- Cs2AgTlCl5F (space group I4mm): r2SCAN (remark: doubtful: the cell and its end members may not have kept one structure) energy of mixing from Cs2AgTlF6 and Cs2AgTlCl6 in the Fm-3m structure 17.67 meV/atom